Task: estimate the HSE06 result for a neutral Zr antisite on the Fe site in ordered Zr0.25Ti0.75Fe in P4/mmm (32-atom cell) (remark: doubtful).
Answer: density of states within about 0.4 eV of the Fermi level 0.325 states/eV per atom

Q: What does PBEsol give for substitutional Cd on the Ga site in TlSe-type In0.5Ga0.5Se (1 in 8)?
A: The density of states within about 0.4 eV of the Fermi level is 0.212 states/eV per atom.